| Crystal | Symmetry | System | experimental value | Functional | Remark | Result |
|---|---|---|---|---|---|---|
| KBaCa₂Sb₂F | I4mm | - | - | r²SCAN | - | volume per atom 30.8 Å^3/atom |
| MgO: MgO with 1 C, 2 O, 1 Ti and 1 H added, and 1 Mg removed, in charge state +1, structure 6dda34 | - | - | - | Our DFT code (PBEsol) | - | energy change from the start -10.69 eV |
| As-doped Ga₃₀In₆N₃₆ | - | - | - | HSE06 configuration-coordinate curves (equal parabolas), with PBE+U band edges corrected to HSE06 | - | classical barrier for hole capture 0.0865 eV |
| La₂Zr₄C₅ | R3̄m | - | - | r²SCAN | - | net magnetic moment μ 0.00 μB per atom |
| YGaF₆ | R3̄ | - | - | r2SCAN+rVV10 | - | effective hole mass mh* along the direction of largest mass 12.21 mₑ; separation ΔE between the top valence band and the next lower band at the hole band edge 0.10 eV; smallest splitting between the lowest and next conduction bands near the conduction band minimum 1.60 eV; minimum splitting between the top two valence bands near the VBM 0.00 eV; energy of the lowest opposite-spin conduction state above the conduction band minimum 0.00 eV; magnitude of the exchange splitting of the valence band edge 0.00 eV |
| ZrNF | P21/c | - | - | r²SCAN | - | crystal density 5.43 g/cm^3; energy above the convex hull of competing phases -100 meV/atom; cohesive energy (E_coh) 6.62 eV atom⁻¹ |
| Rb₂Pd₃Sb | R3̄m | - | - | r²SCAN | - | volume per atom 23.1 Å^3/atom |
| La₂GdAcO₆ | P2₁ | - | - | r²SCAN | the magnetic order is undecided | net magnetic moment μ 0.70 μB per atom |
| LiGaSi2N4 | I-4 | - | - | HSE06 | - | theoretical direct gap Eg^dir 4.87 eV |
| MoS₂ doped with phosphorus (10^18.5 cm⁻³) and oxygen (10^16.6 cm⁻³) and annealed at 600 °C following growth at 1100 °C in 10^−4 bar of hydrogen with anion share 0.65 | - | - | - | Our DFT code (r2SCAN) | hydrogen from H2 or its compound with the anion, whichever gives it the lower chemical potential; in holes, at the solubility limit | log10 doping limit (cm⁻³) 18.55 |
| Th₄H₃(NH₂)N₄ | P1 | - | - | HSE06 | - | theoretical band gap 2.98 eV |
| BeGa₂O₄ | P2₁/m | - | - | HSE06 | - | theoretical band gap 4.68 eV |
| tetragonal WSi₂(001) surface | I4/mmm | - | WSi2 (I4/mmm): work function = 4.7 eV (approximate mid-value of reported values) | r²SCAN | - | electron work function 4.60 eV |
| Mg₂Ni₄Cu₂B | I4/mmm | - | - | r²SCAN | - | E_f -0.18 eV atom⁻¹ |
| GaSe:Be ([Be] = 10^17.5 cm⁻³, growth temperature 900 °C, anion share 0) | - | - | - | Our DFT code (r2SCAN) | in holes, at the solubility limit | log10 doping limit (cm⁻³) 17.18 |
| CaNiSi₂ | Cmcm | - | - | r²SCAN | - | net magnetic moment μ 0.00 μB per atom |
| Si: silicon with 1 F, 1 Sb and 1 Si added, structure b5661e | - | - | - | Our DFT code (PBEsol) | - | energy change from the start -0.04 eV |
| GaAs doped to 10^19.08 cm⁻³ with beryllium, grown at 880 °C in 10^−1 bar of hydrogen with the anion chemical potential a fraction 0.53 of the way from the anion-poor to the anion-rich limit, and subsequently annealed at 550 °C | - | - | - | VASP (PBEsol) | - | log10 of the free hole concentration p in cm⁻³ 19.08; acceptor transition level relative to the VBM 0.0202 eV; log₁₀ of the concentration of compensating charges in cm⁻³ 14.48; supersaturation Δμ -0.879 eV |
| Pt₂Be | I4/mcm | - | - | PBE | - | crystal density 17.07 g/cm^3; energy above the convex hull of competing phases 90 meV/atom; cohesive energy (E_coh) 5.41 eV atom⁻¹; density of states at the Fermi level 0.50 per eV per atom |
| BaAl2O4 | P6322 | - | BaAl2O4 (P63): band gap = 5.8 eV (approximate) | r2SCAN+rVV10 | - | theoretical band gap 4.43 eV |
| ReTeS | F4̄3m | - | - | r²SCAN | - | crystal density 8.83 g/cm^3; cohesive energy (E_coh) 4.64 eV atom⁻¹ |
| Tl2Cu2ThSe4 | C2/m | - | - | HSE06 | - | theoretical direct gap Eg^dir 1.75 eV |
| HoNiIn₂ | Cmcm | - | - | r²SCAN | - | volume per atom 20.3 Å^3/atom |
| Cs3BN2 | I4/mmm | (213) surface | - | r2SCAN+rVV10 | may be polar | surface formation energy 0.26 J m-2 |